Calculated properties

* Ga2PSe (P-3m1, #164): r²SCAN+rVV10 density ρ 4.61 g/cm3, ΔE vs. competing phases 30 meV per atom, E_coh 3.64 eV atom⁻¹